Computed values

When CoTi2S4 (001) [C2/m] (S termination above Ti) is calculated with DFT (r2SCAN), the surface energy is 0.4 J/m2.